r²SCAN run on additional yttrium atom in an amorphous SiOCN matrix containing 11% hydrogen, energetically preferred site of each cell, arithmetic mean over cells (remark: not checked against measurements; the glass is a bond-switching model) finished: E(3+/+) - E_VBM = 0.98 eV
HSE06 run on BN (boron nitride) (#216), C–C complex (C_B–C_B), lowest-energy configuration for each charge state (remark: the pair may not be bound; not checked against measurements) finished: E(2+/+) - E_VBM = 4.00 eV, ∂(ε(+2/+1) − E_VBM)/∂P = 12 meV/GPa, pressure coefficient of E_C − ε(+2/+1) = -8 meV/GPa